{"formula": "SnAuSb", "sg": "P3m1", "xc": "r2SCAN+D3(BJ)", "remark": "doubtful: it includes the strain energy of another functional's geometry", "energy relative to the P-43m structure [meV/atom]": -87.24}